Simulation summary

Within r2SCAN meta-GGA, LiCaMgSiN3 in C2/m, monoclinic is found to have an energy spacing of the two uppermost valence bands of 0.53 eV. Ag2ZnBr4 in I-42m, tetragonal was studied in r2SCAN+rVV10, where its energy spacing of the two uppermost valence bands equals 0.00 eV. MgSiF6·6H2O in P21/c, monoclinic was studied in r2SCAN+rVV10, where its energy spacing of the two uppermost valence bands equals 0.00 eV. Within r2SCAN meta-GGA, Ba2LaSbO6 in R-3, rhombohedral is found to have an energy spacing of the two uppermost valence bands of 0.05 eV.